{"compound": "Al(dmap)(CH3) adsorbed on Ni(111)", "system": "dmap: 1-dimethylamino-2-propoxide", "method": "rev-vdW-DF2", "intra-adsorbate Al–N bond length [Å]": 2.14, "maximum C–N bond distance in the adsorbate [Å]": 1.49}
{"compound": "AlH₂(N(CH₃)₃)(ads) on Pt(111)", "method": "rev-vdW-DF2", "remark": "a pose with a barely broken bond is lower; some starts fell apart, so it may be short-lived", "intra-adsorbate Al–N bond length [Å]": 1.92, "intra-adsorbate C–N bond length [Å]": 1.50, "intra-adsorbate Al–C bond length [Å]": 2.50, "intra-adsorbate Al–H bond length [Å]": 1.57}